| formula | symmetry | system | functional | remark | result |
|---|---|---|---|---|---|
| tetragonal KNiPS4 | P4_2/mnm, no. 136 | - | TPSS | doubtful | orientationally averaged effective hole mass (harmonic average) 4.592 m_e |
| monoclinic Pt2Pd2GeSi3 | Pm, no. 6 | -1.2% strain applied along the [100] axis | r²SCAN | - | density of states N(E) averaged over approximately E_F ± 0.2 eV 0.253 states/eV per atom; energy relative to the unstrained structure 1.202 meV atom⁻¹; σ (uniaxial, tension positive) -2.216 GPa |